compound  case  method  remark  ΔEB(Zn 2p) relative to the perfect crystal (initial state, mean of 4 atoms 3.1 Å from the defect centre) [eV]  ΔEB(Se 3d) relative to the perfect crystal (initial state, mean of 12 atoms 4.0 Å from the defect centre) [eV]
cubic zinc(II) selenide  vacancy on the Se sublattice (V_Se), charge state +2  r²SCAN  such values missed their lab check, which had only other elements  1.15  0.76